Computed values

VPd5Te (P4/mmm) by MACE-MPA-0 (machine-learned potential) → elastic Debye temperature 270.2 K
Ti4MoSi3 (Cmmm), at 2 GPa by DFT-PBEsol → density of states within about 0.2 eV of the Fermi level 0.883 states/eV per atom
Ti5WRu4 (P4/mmm) by DFT-PBEsol → volume 14.4 Å³/atom
Fe2Pd4SeS3 (Cm) by rMS-RPBEl (remark: doubtful: it includes the strain energy of another functional's geometry) → formation energy -0.17 eV/atom
K3SiBr7 (P4/mbm) by DFT (LDA) → electron effective mass 0.88 m_e
Co4AgSn5 (P4/mmm) by DFT-PBEsol → density of states within about 0.2 eV of the Fermi level 0.719 states/eV per atom, spin polarisation near the Fermi level -47.89 %, largest spin moment on one atom 0.684 μB
VSn3S4Te4 (P3m1) by PBEsol+DMFT → largest lasting moment of a d shell in the paramagnet 2.065 μB, largest instantaneous moment of a d shell 2.670 μB
HgAl2Po4 (I-4), (001) plane strained biaxially by +2% by GAM → volume 40.5 Å³/atom
V11Ni (Immm) by AM05 → density of states within about 0.4 eV of the Fermi level 1.262 states/eV per atom
Ti2WAl2 (C2/m), pressurized to 10 GPa by DFT-r2SCAN → longest distance from Ti to its first shell of neighbours 3.271 Å, change in volume -5.934 %
tetragonal YC2 (I4/mmm), +2% uniaxial strain along [110], other dimensions held by DFT-HSE06 → density of states within about 0.2 eV of the Fermi level 0.220 states/eV per atom, mean Fermi velocity 10.50 10⁵ m/s, energy relative to the unstrained cell 3.622 meV/atom, uniaxial stress, positive in tension 4.014 GPa
Mn4Co8Pb3Si (R-3m) by DFT-r2SCAN → formation energy 0.04 eV/atom